DFT results

We ran DD-PBE0 on molecular O2 at an interstitial site in a-InGaZnO4 generated with a cooling rate of 270 K/ps (site bordering a void, molecular O2 with S = 1 for q = 0, O–In bond length 2.57 Å, other O without metal bonds) (remark: a learned potential made the glass; not checked against measurements, and a related check on crystals missed; one site in one model) and found that its effective correlation energy U is 0.52 eV. We ran HISS on interstitial H near the interface of SiO2 on the polar faces of 4H-SiC (4.1 Å into the amorphous SiO2 from interface 2, the C face, (000-1), of 4H-SiC against SiO2, bonded to 1 O at charge +1, bonded to 1 Si at charge -1) (remark: one site in one model; the same calculation in HSE06 missed its lab check) and found that its effective correlation energy U (charge 0) is -1.49 eV.